DFT results

AuMgSr6 (No. 38) / r²SCAN / mean atomic volume: 46.3 Å³/atom
β-K3AlF6 (I4/m) / r²SCAN / minimum aluminum–fluorine bond distance d_min: 1.78 Å / minimum potassium–fluorine bond distance d_min: 2.44 Å
AuRuBa2N (No. 123) / r2SCAN+rVV10 / reflectivity (450 nm): 34 % / reflectivity (550 nm): 46 % / reflectivity (633 nm): 52 % / reflectivity (650 nm): 52 %
FeCoNi4S8 (No. 216) / r²SCAN / log-log slope of magnetic moment versus volume: 1.62 / modulus of hydrostatic compression: 86.7 GPa
Li2Ge2O5 (No. 37) / r2SCAN + spin-orbit coupling / hole-band spin splitting: 0.00 meV / spin splitting ΔCB: 0.00 meV
TiZn2O4 (No. 12) / r2SCAN shifted to the HSE06 gap / zero-frequency electronic refractive index: 2.12 / electronic contribution to the dielectric constant: 4.48 / index of refraction at 589 nm: 2.19 / double refraction at long wavelengths: 0.079 / birefringence at 589 nm: 0.093 / νd: 22; vs experiment: TiZn2O4 (Fd-3m): refractive index 2.17 (at 589 nm)
GaLa4NTe (No. 63) / r2SCAN+rVV10 / Vzz at the Ga nucleus: -0.64 ×10²¹ V/m² / asymmetry parameter of the electric field gradient at Ga: 0.38 / magnitude of the Ga quadrupole coupling constant: 2.64 MHz / maximum gallium nuclear quadrupole resonance (NQR) frequency: 1.35 MHz / Vzz at the N nucleus: 3.31 ×10²¹ V/m² / asymmetry parameter of the electric field gradient at N: 0.07
WIn6MgO12 (No. 2) / r2SCAN+U / elastic stiffness constant C45: -8.0 GPa / elastic stiffness constant C46: -12.1 GPa / elastic stiffness constant C56: -6.8 GPa
RuMo4Zr9 (No. 194) / r²SCAN / ratio of absorption cross-section to particle volume for a small sphere suspended in water at wavelengths of 400 to 700 nm: 12 μm²/μm³ / ratio of absorption cross-section to particle volume for a small sphere suspended in water at wavelengths of 700 to 1350 nm: 3.6 μm²/μm³
IrCa2Li3O6 (No. 12) / r²SCAN / number of electrons in occupied 5d states per Ir atom: 6.4 / iridium 5d band centre (filled states only, valence band top at zero): -4.45 eV / number of electrons in occupied 2p states per O atom: 5.2 / oxygen 2p band centre (filled states only, valence band top at zero): -3.24 eV
ZnMgYLa (No. 99) / r²SCAN / minimum yttrium–zinc bond distance d_min: 3.03 Å / minimum lanthanum–zinc bond distance d_min: 3.28 Å / minimum yttrium–magnesium bond distance d_min: 3.32 Å
Y2C (No. 227) / r²SCAN / reflectance dip wavelength: 420 nm / minimum reflectance of the dip: 27 %